Calculated properties

In4PTe3 (Pm-3m) by SCAN => cell volume per atom 27.5 A^3/atom
ordered GaAs0.25Sb0.75 (R3m) by DFT (PBEsol) => cell volume per atom 27.1 A^3/atom